{"formula": "tolovkite (IrSbS)", "case": "F-for-S substitution (F_S), 1 in 8", "xc": "DFT (PBEsol)", "ΔE_sub [eV]": 0.50}
{"formula": "NaBeAs", "sg": "P63/mmc", "case": "neutral As interstitial, 54-atom cell, from the pure elements", "xc": "MACE-MPA-0 (machine-learned potential)", "formation energy E_f [eV]": 1.17}
{"formula": "Mn2AuC", "sg": "P63/mmc", "case": "neutral Au vacancy defect (v_Au), 32-atom cell, from the pure elements", "xc": "r2SCAN meta-GGA", "formation energy E_f [eV]": 1.41}
{"formula": "CoPt3", "sg": "Pm-3m", "case": "Sn-for-Co substitution (Sn_Co), 1 in 8", "xc": "PBEsol+DMFT", "largest lasting magnetic moment of any d shell in the paramagnetic regime [μ_B]": 1.780, "maximum instantaneous local moment of a d shell [μ_B]": 1.983}
{"formula": "Zr2ZnIn", "case": "film, in (100) orientation,, about 11 Å thick ({110} on the underlying tetragonal axes)", "xc": "r2SCAN meta-GGA", "vacuum work function [eV]": 3.91}
{"formula": "SnGe5", "sg": "P-4m2", "case": "P substituting for Ge (site 3 of 6), 1 in 20", "xc": "DFT (PBEsol)", "electronic density of states near the Fermi level (within about 0.4 eV) [states/eV per atom]": 0.170}
{"formula": "Mg4CuGa", "sg": "C2/c", "xc": "HSE06 hybrid DFT", "calculated energy band gap [eV]": 0.00}
{"formula": "ordered Cs0.5K0.5S0.5Se0.5", "sg": "P3m1", "xc": "DFT-LDA", "electron band mass [m_0]": 0.41}
{"formula": "Ca4PdAg", "sg": "P4/mmm", "case": "neutral Ag-on-Pd antisite defect (Ag_Pd), 24-atom cell, from the pure elements", "xc": "MACE-MPA-0 (machine-learned potential)", "formation energy E_f [eV]": 0.98}
{"formula": "Mg2La3Ag", "sg": "P4/mmm", "xc": "DFT-LDA", "electronic density of states near the Fermi level (within about 0.2 eV) [states/eV per atom]": 1.094}
{"formula": "ZnInNO", "sg": "Pmc21", "case": "(010) face, 17.4 Å film", "xc": "TM", "E_vac − E_VBM [eV]": 5.40}
{"formula": "Gd2CCl", "sg": "R-3m", "case": "(11-20) face, 3.6 Å film", "xc": "r2SCAN meta-GGA", "largest local magnetic moment (spin contribution) [μ_B]": 6.995}
{"formula": "wolframite NiWO4", "case": "(010) face, 5.6 Å film", "xc": "DFT (PBEsol)", "remark": "not the ground state", "electron affinity χ [eV]": 6.50}
{"formula": "PbB2Se4", "sg": "I422", "case": "(100) surface, 7.4 Å film", "xc": "DFT (PBEsol)", "calculated lowest direct bandgap [eV]": 1.680}
{"formula": "CaWO4", "sg": "I41/a", "case": "Sc substituting for Ca, 1 in 8", "xc": "r2SCAN meta-GGA", "net spin magnetic moment per cell [μ_B]": 1, "largest local magnetic moment (spin contribution) [μ_B]": 0.191}
{"formula": "RuRh5Ni2", "sg": "I4/mmm", "case": "Ag-for-Ru substitution (Ag_Ru), 1 in 4", "xc": "r2SCAN meta-GGA", "electronic density of states near the Fermi level (within about 0.4 eV) [states/eV per atom]": 1.013, "electron spin polarization in an energy window around EF [%]": -16.61, "net spin magnetic moment per cell [μ_B]": 21.64, "largest local magnetic moment (spin contribution) [μ_B]": 1.367}
{"formula": "Zr3Ni4Sb2As2", "sg": "Fmm2", "case": "neutral As-on-Sb antisite defect (As_Sb), 33-atom cell", "xc": "DD-PBE0", "calculated width of the largest electronic gap close to EF [eV]": 0.710, "calculated gap between the highest occupied and lowest unoccupied levels [eV]": 0.710}
{"formula": "Ca2PtAs2", "case": "(001) film, about 10 Å thick (on the ordered crystal's own axes), with Sb for the outermost As", "xc": "DFT (PBEsol)", "calculated energy band gap [eV]": 0.00}
{"formula": "Sc5ZrRu6", "sg": "C2/m", "case": "Ti substituting for Sc (site 3 of 3), 1 in 10", "xc": "SOGGA", "electronic density of states near the Fermi level (within about 0.4 eV) [states/eV per atom]": 0.823}
{"formula": "La2Au3Cu", "sg": "Pmm2", "case": "Pt substituting for Au (next to 3 Au), 1 in 12", "xc": "DFT (PBEsol)", "electronic density of states near the Fermi level (within about 0.4 eV) [states/eV per atom]": 0.681}
{"formula": "Ti3Se", "sg": "I-4", "xc": "PBEsol+DMFT", "largest lasting magnetic moment of any d shell in the paramagnetic regime [μ_B]": 0.179, "maximum instantaneous local moment of a d shell [μ_B]": 1.673, "m*/m_band": 1.204}
{"formula": "Ba2Pd4AuSn3", "sg": "P-4m2", "case": "neutral Sn vacancy defect (v_Sn) (4-fold site), 40-atom cell", "xc": "HSE06 hybrid DFT", "electronic density of states near the Fermi level (within about 0.4 eV) [states/eV per atom]": 0.408}
{"formula": "Re2S3Se", "sg": "P-1", "xc": "HSE06+D3(BJ)", "remark": "doubtful: it includes the strain energy of another functional's geometry", "formation enthalpy [eV per atom]": -0.64}
{"formula": "SrWO4", "sg": "C2/c", "xc": "HSE06 hybrid DFT", "remark": "doubtful: the cell isn't fully relaxed", "calculated width of the largest electronic gap close to EF [eV]": 6.169, "calculated gap between the highest occupied and lowest unoccupied levels [eV]": 6.169}